At the HSE06 level, monoclinic In2CdCo6Sc3 in #12 shows a DOS near EF (about ±0.4 eV) of 0.302 states/eV per atom.
At the r2SCAN level, monoclinic WLuO4 in #13 (at 5 GPa) shows a DOS near EF (about ±0.4 eV) of 0.393 states/eV per atom.
At the N12-SX level, Zr4Hf4SiGe3 in I4mm shows a DOS near EF (about ±0.4 eV) of 0.497 states/eV per atom.
According to revTPSS, Ti4AlSb in P-1 has a DOS near EF (about ±0.4 eV) of 0.886 states/eV per atom.